When orthorhombic HoPt2Si (Pnma) is calculated with DFT-r2SCAN, the 5d orbital population per Ho atom (occupied states) is 2.2, the occupied Ho 5d band centre relative to EF is -3.36 eV, the 5d orbital population per Pt atom (occupied states) is 9.0, the occupied Pt 5d band centre relative to EF is -3.97 eV, the 3p orbital population per Si atom (occupied states) is 2.9 and the occupied Si 3p band centre relative to EF is -4.49 eV. When PdInGa2 (Cmcm) is calculated with DFT-r2SCAN, the 4s orbital population per Ga atom (occupied states) is 1.1, the occupied Ga 4s band centre relative to EF is -6.25 eV, the 4p orbital population per Ga atom (occupied states) is 2.1 and the occupied Ga 4p band centre relative to EF is -3.79 eV. When triclinic AuPaBr6 (P-1) is calculated with r2SCAN+rVV10, the 5d orbital population per Au atom (occupied states) is 9.6, the occupied Au 5d band center relative to the valence band maximum is -2.05 eV, the 6d orbital population per Pa atom (occupied states) is 2.6, the 5f orbital population per Pa atom (occupied states) is 1.7, the occupied Pa 5f band center relative to the valence band maximum is -1.39 eV and the 4p orbital population per Br atom (occupied states) is 5.2. We ran r2SCAN+U on monoclinic LaPu2O6 (Cm) and found that its 5d orbital population per La atom (occupied states) is 1.1, its occupied La 5d band center relative to the valence band maximum is -2.99 eV, its 4f orbital population per La atom (occupied states) is 0.2, its occupied La 4f band center relative to the valence band maximum is -1.80 eV, its 6d orbital population per Pu atom (occupied states) is 1.3 and its occupied Pu 6d band center relative to the valence band maximum is -3.48 eV. We ran DFT-r2SCAN on hexagonal MoGe2 (molybdenum digermanide) (P6222) and found that its 4d orbital population per Mo atom (occupied states) is 5.6, its occupied Mo 4d band centre relative to EF is -3.04 eV, its 4s orbital population per Ge atom (occupied states) is 1.3, its occupied Ge 4s band centre relative to EF is -9.62 eV, its 4p orbital population per Ge atom (occupied states) is 2.6 and its occupied Ge 4p band centre relative to EF is -5.04 eV. We ran DFT-r2SCAN on tetragonal Ga2SiSe (I-42d) and found that its 4s orbital population per Ga atom (occupied states) is 1.1, its occupied Ga 4s band center relative to the valence band maximum is -6.47 eV, its 4p orbital population per Ga atom (occupied states) is 1.8, its 3p orbital population per Si atom (occupied states) is 3.0, its occupied Si 3p band center relative to the valence band maximum is -2.45 eV and its 4p orbital population per Se atom (occupied states) is 4.4. When Ni2In-type rubidium sulfide (P63/mmc) is calculated with r2SCAN+rVV10, the 4p orbital population per Rb atom (occupied states) is 6.0, the occupied Rb 4p band center relative to the valence band maximum is -11.22 eV, the 3p orbital population per S atom (occupied states) is 5.4 and the occupied S 3p band center relative to the valence band maximum is -0.62 eV. We ran DFT-r2SCAN on orthorhombic CaIrSi2 (Cmcm) and found that its 5d orbital population per Ir atom (occupied states) is 8.3, its occupied Ir 5d band centre relative to EF is -3.40 eV, its 3p orbital population per Si atom (occupied states) is 3.0 and its occupied Si 3p band centre relative to EF is -3.75 eV. When PbTa2V2O11 (R-3m) is calculated with DFT-r2SCAN, the 3d orbital population per V atom (occupied states) is 2.9, the occupied V 3d band center relative to the valence band maximum is -3.02 eV, the 2p orbital population per O atom (occupied states) is 4.8 and the occupied O 2p band center relative to the valence band maximum is -2.21 eV. We ran DFT-r2SCAN on Y6C2Se3S (C2/m) and found that its 4d orbital population per Y atom (occupied states) is 2.0, its 2p orbital population per C atom (occupied states) is 3.4, its occupied C 2p band centre relative to EF is -2.17 eV, its 4p orbital population per Se atom (occupied states) is 4.7, its occupied Se 4p band centre relative to EF is -4.38 eV and its 3p orbital population per S atom (occupied states) is 4.7. We ran DFT-r2SCAN on LaRhGa2 (Cmmm) and found that its 5d orbital population per La atom (occupied states) is 2.0, its occupied La 5d band centre relative to EF is -2.23 eV, its 4f orbital population per La atom (occupied states) is 0.2, its occupied La 4f band centre relative to EF is -1.47 eV, its 4d orbital population per Rh atom (occupied states) is 8.3 and its occupied Rh 4d band centre relative to EF is -2.50 eV. When tetragonal Sr2YPt4Ge3 (P-4m2) is calculated with DFT-r2SCAN, the 4p orbital population per Ge atom (occupied states) is 3.1 and the occupied Ge 4p band centre relative to EF is -3.50 eV. We ran r2SCAN+rVV10 on triclinic C14H24N6Rb2 (P-1) and found that its 1s orbital population per H atom (occupied states) is 0.5 and its occupied H 1s band center relative to the valence band maximum is -8.22 eV. When triclinic C22H18Ag4N4O8 (P-1) is calculated with r2SCAN+rVV10, the 2p orbital population per N atom (occupied states) is 3.4, the occupied N 2p band center relative to the valence band maximum is -5.25 eV, the 1s orbital population per H atom (occupied states) is 0.6 and the occupied H 1s band center relative to the valence band maximum is -5.64 eV. We ran DFT-r2SCAN on tetragonal MgTi2FeIr2Ga2 (P-4m2) and found that its 4s orbital population per Ga atom (occupied states) is 1.2, its occupied Ga 4s band centre relative to EF is -7.73 eV, its 4p orbital population per Ga atom (occupied states) is 2.8 and its occupied Ga 4p band centre relative to EF is -3.67 eV. We ran DFT-r2SCAN on monoclinic CsK(H6TeO6)(SO4) (P21/c) and found that its 2p orbital population per O atom (occupied states) is 5.0 and its occupied O 2p band center relative to the valence band maximum is -2.67 eV.